Simulation summary

compound & case & method & remark & lowest zone-center optical phonon frequency of the 24-atom cell without LO-TO splitting [cm⁻¹] & highest optic-mode wavenumber at the Brillouin-zone centre (cell of 24 atoms, LO–TO splitting omitted) [cm⁻¹] \\
\hline
anatase TiO2 & (001) film strained 50% of the way to the lattice of SrVO3, space group I41/amd & PBEsol & not checked against measurements & 67 & 797 \\